Crystal & Space group & Functional & Density [g/cm³] & Energy relative to competing phases [meV per atom] & Cohesive energy (E$_{coh}$) [eV per atom] \\
\hline
F6 Li2 Mn1 & I-42d & r2SCAN & 1.91 & 132 & 4.13 \\